{"formula": "tetragonal Mg14ZnFeO16", "sg": "P4/mmm", "xc": "r2SCAN+U", "rms thermal displacement of Mg atoms parallel to c at 298 K [Å]": 0.064, "Mg RMS displacement ⊥ c at 298 K [Å]": 0.064, "rms thermal displacement of Zn atoms parallel to c at 298 K [Å]": 0.064, "Zn RMS displacement ⊥ c at 298 K [Å]": 0.068, "rms thermal displacement of Fe atoms parallel to c at 298 K [Å]": 0.064, "Fe RMS displacement ⊥ c at 298 K [Å]": 0.060}
{"formula": "monoclinic FePSe", "sg": "P21/c", "xc": "DFT (r2SCAN)", "Fe a-axis RMS displacement at 298 K [Å]": 0.052, "root-mean-square displacement of iron atoms along b at 298 K [Å]": 0.051, "rms thermal displacement of Fe atoms parallel to c at 298 K [Å]": 0.051, "P a-axis RMS displacement at 298 K [Å]": 0.062, "root-mean-square displacement of phosphorus atoms along b at 298 K [Å]": 0.059, "rms thermal displacement of P atoms parallel to c at 298 K [Å]": 0.062}
{"formula": "orthorhombic HfTi2N", "sg": "Cmmm", "xc": "DFT (r2SCAN)", "Hf a-axis RMS displacement at 298 K [Å]": 0.055, "root-mean-square displacement of hafnium atoms along b at 298 K [Å]": 0.074, "rms thermal displacement of Hf atoms parallel to c at 298 K [Å]": 0.054, "Ti a-axis RMS displacement at 298 K [Å]": 0.060, "root-mean-square displacement of titanium atoms along b at 298 K [Å]": 0.058, "rms thermal displacement of Ti atoms parallel to c at 298 K [Å]": 0.060}
{"formula": "3R-calcium digermanide", "xc": "DFT (r2SCAN)", "rms thermal displacement of Ca atoms parallel to c at 298 K [Å]": 0.085, "Ca RMS displacement ⊥ c at 298 K [Å]": 0.101, "rms thermal displacement of Ge atoms parallel to c at 298 K [Å]": 0.085, "Ge RMS displacement ⊥ c at 298 K [Å]": 0.088}
{"formula": "CuGePS", "sg": "R3m", "xc": "DFT (r2SCAN)", "rms thermal displacement of Cu atoms parallel to c at 298 K [Å]": 0.096, "Cu RMS displacement ⊥ c at 298 K [Å]": 0.114, "rms thermal displacement of Ge atoms parallel to c at 298 K [Å]": 0.081, "Ge RMS displacement ⊥ c at 298 K [Å]": 0.080, "rms thermal displacement of P atoms parallel to c at 298 K [Å]": 0.080, "P RMS displacement ⊥ c at 298 K [Å]": 0.080}
{"formula": "NH4I phase III", "xc": "r2SCAN+rVV10", "rms thermal displacement of N atoms parallel to c at 298 K [Å]": 0.175, "N RMS displacement ⊥ c at 298 K [Å]": 0.169, "rms thermal displacement of H atoms parallel to c at 298 K [Å]": 0.236, "H RMS displacement ⊥ c at 298 K [Å]": 0.231, "rms thermal displacement of I atoms parallel to c at 298 K [Å]": 0.156, "I RMS displacement ⊥ c at 298 K [Å]": 0.158}
{"formula": "HfZrGa", "sg": "Fmmm", "xc": "DFT (r2SCAN)", "Hf a-axis RMS displacement at 298 K [Å]": 0.073, "root-mean-square displacement of hafnium atoms along b at 298 K [Å]": 0.068, "rms thermal displacement of Hf atoms parallel to c at 298 K [Å]": 0.075, "Zr a-axis RMS displacement at 298 K [Å]": 0.075, "root-mean-square displacement of zirconium atoms along b at 298 K [Å]": 0.077, "rms thermal displacement of Zr atoms parallel to c at 298 K [Å]": 0.068}
{"formula": "monoclinic Ba2Ni3O8", "sg": "C2/m", "xc": "r2SCAN+U", "O a-axis RMS displacement at 298 K [Å]": 0.092, "root-mean-square displacement of oxygen atoms along b at 298 K [Å]": 0.084, "rms thermal displacement of O atoms parallel to c at 298 K [Å]": 0.084}
{"formula": "tetragonal K2ScSi4O10F", "sg": "I4/m", "xc": "DFT (r2SCAN)", "rms thermal displacement of O atoms parallel to c at 298 K [Å]": 0.109, "O RMS displacement ⊥ c at 298 K [Å]": 0.110, "rms thermal displacement of F atoms parallel to c at 298 K [Å]": 0.068, "F RMS displacement ⊥ c at 298 K [Å]": 0.156}
{"formula": "tetragonal Cu2MnSiS4", "sg": "I-42m", "xc": "DFT (r2SCAN)", "rms thermal displacement of Cu atoms parallel to c at 298 K [Å]": 0.125, "Cu RMS displacement ⊥ c at 298 K [Å]": 0.122, "rms thermal displacement of Mn atoms parallel to c at 298 K [Å]": 0.127, "Mn RMS displacement ⊥ c at 298 K [Å]": 0.105, "rms thermal displacement of Si atoms parallel to c at 298 K [Å]": 0.084, "Si RMS displacement ⊥ c at 298 K [Å]": 0.085}
{"formula": "K2LiInAs2", "sg": "Cmce", "xc": "r2SCAN+rVV10", "K a-axis RMS displacement at 298 K [Å]": 0.141, "root-mean-square displacement of potassium atoms along b at 298 K [Å]": 0.137, "rms thermal displacement of K atoms parallel to c at 298 K [Å]": 0.136, "Li a-axis RMS displacement at 298 K [Å]": 0.138, "root-mean-square displacement of lithium atoms along b at 298 K [Å]": 0.149, "rms thermal displacement of Li atoms parallel to c at 298 K [Å]": 0.137}
{"formula": "tetragonal Mg30NiVO32", "sg": "P4/mmm", "xc": "r2SCAN+U", "rms thermal displacement of Mg atoms parallel to c at 298 K [Å]": 0.063, "Mg RMS displacement ⊥ c at 298 K [Å]": 0.063, "rms thermal displacement of Ni atoms parallel to c at 298 K [Å]": 0.059, "Ni RMS displacement ⊥ c at 298 K [Å]": 0.058, "rms thermal displacement of V atoms parallel to c at 298 K [Å]": 0.053, "V RMS displacement ⊥ c at 298 K [Å]": 0.053}
{"formula": "monoclinic In(TeO3)Cl", "sg": "P21/c", "xc": "r2SCAN+rVV10", "In a-axis RMS displacement at 298 K [Å]": 0.109, "root-mean-square displacement of indium atoms along b at 298 K [Å]": 0.078, "rms thermal displacement of In atoms parallel to c at 298 K [Å]": 0.073, "Te a-axis RMS displacement at 298 K [Å]": 0.088, "root-mean-square displacement of tellurium atoms along b at 298 K [Å]": 0.081, "rms thermal displacement of Te atoms parallel to c at 298 K [Å]": 0.074}
{"formula": "rhombohedral WMo3", "sg": "R-3m", "xc": "DFT (r2SCAN)", "rms thermal displacement of W atoms parallel to c at 298 K [Å]": 0.048, "W RMS displacement ⊥ c at 298 K [Å]": 0.049, "rms thermal displacement of Mo atoms parallel to c at 298 K [Å]": 0.051, "Mo RMS displacement ⊥ c at 298 K [Å]": 0.051}
{"formula": "monoclinic Mg3MnO2(BO3)2", "sg": "C2/m", "xc": "r2SCAN+U", "B a-axis RMS displacement at 298 K [Å]": 0.065, "root-mean-square displacement of boron atoms along b at 298 K [Å]": 0.068, "rms thermal displacement of B atoms parallel to c at 298 K [Å]": 0.059, "O a-axis RMS displacement at 298 K [Å]": 0.069, "root-mean-square displacement of oxygen atoms along b at 298 K [Å]": 0.077, "rms thermal displacement of O atoms parallel to c at 298 K [Å]": 0.064}
{"formula": "orthorhombic strontium germanate (SrGeO3)", "sg": "P212121", "xc": "DFT (r2SCAN)", "Sr a-axis RMS displacement at 298 K [Å]": 0.096, "root-mean-square displacement of strontium atoms along b at 298 K [Å]": 0.105, "rms thermal displacement of Sr atoms parallel to c at 298 K [Å]": 0.097, "Ge a-axis RMS displacement at 298 K [Å]": 0.086, "root-mean-square displacement of germanium atoms along b at 298 K [Å]": 0.083, "rms thermal displacement of Ge atoms parallel to c at 298 K [Å]": 0.081}
{"formula": "delta-rubidium lead iodide", "xc": "r2SCAN+rVV10", "I a-axis RMS displacement at 298 K [Å]": 0.169, "root-mean-square displacement of iodine atoms along b at 298 K [Å]": 0.157, "rms thermal displacement of I atoms parallel to c at 298 K [Å]": 0.173}
{"formula": "hexagonal SrAu5", "sg": "P6/mmm", "xc": "DFT (r2SCAN)", "rms thermal displacement of Sr atoms parallel to c at 298 K [Å]": 0.162, "Sr RMS displacement ⊥ c at 298 K [Å]": 0.116, "rms thermal displacement of Au atoms parallel to c at 298 K [Å]": 0.091, "Au RMS displacement ⊥ c at 298 K [Å]": 0.115}
{"formula": "Ca2AlSbO6", "sg": "P21/c", "xc": "DFT (r2SCAN)", "Ca a-axis RMS displacement at 298 K [Å]": 0.076, "root-mean-square displacement of calcium atoms along b at 298 K [Å]": 0.078, "rms thermal displacement of Ca atoms parallel to c at 298 K [Å]": 0.076, "Al a-axis RMS displacement at 298 K [Å]": 0.060, "root-mean-square displacement of aluminum atoms along b at 298 K [Å]": 0.059, "rms thermal displacement of Al atoms parallel to c at 298 K [Å]": 0.058}
{"formula": "Fe2Ni", "sg": "Cmcm", "xc": "DFT (r2SCAN)", "Fe a-axis RMS displacement at 298 K [Å]": 0.072, "root-mean-square displacement of iron atoms along b at 298 K [Å]": 0.066, "rms thermal displacement of Fe atoms parallel to c at 298 K [Å]": 0.069, "Ni a-axis RMS displacement at 298 K [Å]": 0.083, "root-mean-square displacement of nickel atoms along b at 298 K [Å]": 0.066, "rms thermal displacement of Ni atoms parallel to c at 298 K [Å]": 0.071}
{"formula": "HgZnTe2", "sg": "Pmn21", "xc": "r2SCAN+rVV10", "Hg a-axis RMS displacement at 298 K [Å]": 0.206, "root-mean-square displacement of mercury atoms along b at 298 K [Å]": 0.190, "rms thermal displacement of Hg atoms parallel to c at 298 K [Å]": 0.211, "Zn a-axis RMS displacement at 298 K [Å]": 0.148, "root-mean-square displacement of zinc atoms along b at 298 K [Å]": 0.154, "rms thermal displacement of Zn atoms parallel to c at 298 K [Å]": 0.140}
{"formula": "trigonal Ba3Nb2MoO9", "sg": "P-3m1", "xc": "r2SCAN+U", "rms thermal displacement of Ba atoms parallel to c at 298 K [Å]": 0.077, "Ba RMS displacement ⊥ c at 298 K [Å]": 0.077, "rms thermal displacement of Nb atoms parallel to c at 298 K [Å]": 0.052, "Nb RMS displacement ⊥ c at 298 K [Å]": 0.053, "rms thermal displacement of Mo atoms parallel to c at 298 K [Å]": 0.051, "Mo RMS displacement ⊥ c at 298 K [Å]": 0.051}
{"formula": "monoclinic KCO2N3", "sg": "P21/c", "xc": "DFT (r2SCAN)", "O a-axis RMS displacement at 298 K [Å]": 0.173, "root-mean-square displacement of oxygen atoms along b at 298 K [Å]": 0.203, "rms thermal displacement of O atoms parallel to c at 298 K [Å]": 0.216, "N a-axis RMS displacement at 298 K [Å]": 0.153, "root-mean-square displacement of nitrogen atoms along b at 298 K [Å]": 0.189, "rms thermal displacement of N atoms parallel to c at 298 K [Å]": 0.180}
{"formula": "monoclinic cesium dihydrogen phosphite (CsH2PO3)", "sg": "P21/c", "xc": "DFT (r2SCAN)", "Cs a-axis RMS displacement at 298 K [Å]": 0.170, "root-mean-square displacement of cesium atoms along b at 298 K [Å]": 0.183, "rms thermal displacement of Cs atoms parallel to c at 298 K [Å]": 0.159, "H a-axis RMS displacement at 298 K [Å]": 0.224, "root-mean-square displacement of hydrogen atoms along b at 298 K [Å]": 0.234, "rms thermal displacement of H atoms parallel to c at 298 K [Å]": 0.234}
{"formula": "CaMgP2O7", "sg": "P-1", "xc": "DFT (r2SCAN)", "P a-axis RMS displacement at 298 K [Å]": 0.067, "root-mean-square displacement of phosphorus atoms along b at 298 K [Å]": 0.066, "rms thermal displacement of P atoms parallel to c at 298 K [Å]": 0.072, "O a-axis RMS displacement at 298 K [Å]": 0.090, "root-mean-square displacement of oxygen atoms along b at 298 K [Å]": 0.088, "rms thermal displacement of O atoms parallel to c at 298 K [Å]": 0.096}
{"formula": "Ba2LuInSe5", "sg": "Cmc21", "xc": "r2SCAN+rVV10", "In a-axis RMS displacement at 298 K [Å]": 0.103, "root-mean-square displacement of indium atoms along b at 298 K [Å]": 0.125, "rms thermal displacement of In atoms parallel to c at 298 K [Å]": 0.114, "Se a-axis RMS displacement at 298 K [Å]": 0.100, "root-mean-square displacement of selenium atoms along b at 298 K [Å]": 0.107, "rms thermal displacement of Se atoms parallel to c at 298 K [Å]": 0.107}
{"formula": "tetragonal SrCaZn2F8", "sg": "I-4", "xc": "DFT (r2SCAN)", "rms thermal displacement of F atoms parallel to c at 298 K [Å]": 0.129, "F RMS displacement ⊥ c at 298 K [Å]": 0.141}
{"formula": "trigonal Cs2PtC2", "sg": "P-3m1", "xc": "DFT (r2SCAN)", "rms thermal displacement of Cs atoms parallel to c at 298 K [Å]": 0.208, "Cs RMS displacement ⊥ c at 298 K [Å]": 0.157, "rms thermal displacement of Pt atoms parallel to c at 298 K [Å]": 0.092, "Pt RMS displacement ⊥ c at 298 K [Å]": 0.144, "rms thermal displacement of C atoms parallel to c at 298 K [Å]": 0.095, "C RMS displacement ⊥ c at 298 K [Å]": 0.150}
{"formula": "hexagonal VWSe2S2", "sg": "P-6m2", "xc": "r2SCAN+rVV10", "rms thermal displacement of S atoms parallel to c at 298 K [Å]": 0.081, "S RMS displacement ⊥ c at 298 K [Å]": 0.073}
{"formula": "triclinic MgCrV(PO4)2F2", "sg": "P-1", "xc": "r2SCAN+U", "V a-axis RMS displacement at 298 K [Å]": 0.075, "root-mean-square displacement of vanadium atoms along b at 298 K [Å]": 0.061, "rms thermal displacement of V atoms parallel to c at 298 K [Å]": 0.065, "P a-axis RMS displacement at 298 K [Å]": 0.059, "root-mean-square displacement of phosphorus atoms along b at 298 K [Å]": 0.063, "rms thermal displacement of P atoms parallel to c at 298 K [Å]": 0.066}
{"formula": "orthorhombic Cu3VSe2S2", "sg": "Cmm2", "xc": "DFT (r2SCAN)", "Se a-axis RMS displacement at 298 K [Å]": 0.092, "root-mean-square displacement of selenium atoms along b at 298 K [Å]": 0.103, "rms thermal displacement of Se atoms parallel to c at 298 K [Å]": 0.098, "S a-axis RMS displacement at 298 K [Å]": 0.100, "root-mean-square displacement of sulfur atoms along b at 298 K [Å]": 0.093, "rms thermal displacement of S atoms parallel to c at 298 K [Å]": 0.098}
{"formula": "Zr2Zn", "sg": "I4/mmm", "xc": "DFT (r2SCAN)", "rms thermal displacement of Zr atoms parallel to c at 298 K [Å]": 0.091, "Zr RMS displacement ⊥ c at 298 K [Å]": 0.087, "rms thermal displacement of Zn atoms parallel to c at 298 K [Å]": 0.107, "Zn RMS displacement ⊥ c at 298 K [Å]": 0.117}